the (112̄0) LaPdGaAl surface in R3m, No. 160 (film thickness 6.4 Å) was studied in MGGAC, where its vacuum work function equals 3.87 eV. NaYTl₂Cl₆ in R3̄, No. 148 was studied in r2SCAN+SOC, where its harmonic average of the effective mass of holes over crystal directions equals 3.712 m0. the (001) V₂Pd₅ surface in C2/c, No. 15 (film thickness 7.0 Å) was studied in TASK, where its calculated energy gap equals 0.00 eV. Within rMS-RPBEl, the (100) SrScIn surface in P4/nmm, No. 129 (film thickness 12.3 Å) (remark: doubtful: it includes the strain energy of another functional's geometry) is found to have a surface energy γ of 0.85 J m-2. Within r2SCAN, ScPO3 in R3m is found to have a Voigt–Reuss–Hill shear modulus of 26.64 GPa, a Young's modulus E in the Hill approximation of 73.11 GPa, an elastic constant C11 of 190.6 GPa, an elastic constant C12 of 125.0 GPa, an elastic constant C13 of 68.45 GPa and an elastic constant C33 of 82.67 GPa. the (010) lead titanate surface in C2/m, No. 12 (film thickness 3.8 Å) was studied in HSE06, where its calculated direct band gap equals 4.464 eV. the (100) CaFeCoC₂ surface in I4̄m2, No. 119 (film thickness 10.2 Å) was studied in LDA, where its calculated energy gap equals 0.00 eV. Within PBEsol, a neutral P vacancy in ZnPVO5 in C2/c (32-atom cell) is found to have a density of states within about 0.4 eV of the Fermi energy of 0.127 states/eV per atom, a spin polarization near E_F of 87.61 %, a net magnetic moment of the simulation cell (spin only) of 3 μB and a maximum spin magnetic moment on a single atom of 0.732 μB. Within PBEsol, ordered In₀.₅Al₀.₂₅Ga₀.₂₅Se in P1, No. 1 is found to have a volumetric mass density of 5.175 g/cc, an avg. NN distance r_NN of 2.568 Å, an a of 6.167 Å, a lattice parameter b of 6.278 Å, a lattice parameter c of 6.837 Å and an average distance from Al to its 4 nearest neighbors of 2.415 Å. Ni₂AgSn₄ in C2/m, No. 12 was studied in r2SCAN, where its average volume per atom equals 19.9 Å^3/atom. Within PET-OMat-S (machine-learned potential), the (001) Rh₄Ni surface in I4/mmm, No. 139 (film thickness 18.2 Å) is found to have a surface energy γ of 2.45 J m-2. Within HSE06, the point defect Al_Co× in Sc₂CoAl₃ in P6₃/mmc, No. 194 (36-atom simulation cell, with respect to the elemental phases) (remark: doubtful: it includes the strain energy of another functional's geometry) is found to have a formation energy of 0.02 eV. Within r2SCAN, the point defect Sb_Sn (site 2 of 4) in ordered Sn₀.₄Ge₀.₂Si₀.₄ in P1, No. 1 (substitution level 1/12) is found to have an a of 4.194 Å, a lattice parameter b of 5.967 Å, a lattice parameter c of 11.06 Å, a ⟨d⟩ from the doped site to its 4 NNs of 2.748 Å and a ΔV/V (per-atom volumes) of 0.644 %. the (112̄0) Hf₆InN surface in R3̄, No. 148 (film thickness 8.4 Å) was studied in optB88-vdW (remark: doubtful: it includes the strain energy of another functional's geometry), where its surface energy γ equals 2.07 J m-2. Within SevenNet-l3i5 (machine-learned potential), V8Mo4Cr in C2/m is found to have an average volume per atom of 13.9 Å^3/atom. The point defect Zn_Ga in Ti₄GaGeN₂ in P6̄m2, No. 187 (substitution level 1/4) was studied in LDA, where its density of states within about 0.4 eV of the Fermi energy equals 0.491 states/eV per atom. Within PBEsol, the (101) BaLa₂O₂ surface in I4/mmm, No. 139 (film thickness 12.2 Å) is found to have a density of states within about 0.2 eV of the Fermi energy of 1.139 states/eV per atom. Within PBEsol+DMFT, the point defect Oᵢ× in MnNi₆Zn in P6̄m2, No. 187 (24-atom simulation cell) is found to have a largest paramagnetic-state d-shell local moment at long times of 3.425 μB and a largest instantaneous d-electron local moment of 3.602 μB. Within r2SCAN, the (112̄0) ordered In₀.₂Ga₀.₈P₀.₂Sb₀.₈ surface in R3m, No. 160 (film thickness 6.4 Å) is found to have an IP of 4.96 eV. Within r2SCAN, the (001) Ca₄IrCu surface in C2/c, No. 15 (film thickness 8.0 Å) is found to have a surface energy γ of 0.72 J m-2. Within SG4, the point defect Sc_Zr in ZrSnS₄ in P2₁, No. 4 (substitution level 1/4) is found to have a ΔE_sub of 0.69 eV. Within PBEsol, the point defect Va_Ca× (next to 2 Ag and 6 Ga) in Ca₆AgGa₅ in Cmmm, No. 65 (36-atom simulation cell, with respect to the elemental phases) (remark: doubtful) is found to have a formation energy of 1.89 eV. Within PBEsol, the (110) MnFe₂CoNi₂ surface in P4/mmm, No. 123 (film thickness 5.2 Å) is found to have a vacuum work function of 4.75 eV. Within r2SCAN+D3(BJ), AsSeCl in P3m1 is found to have an E_form of -0.43 eV atom⁻¹.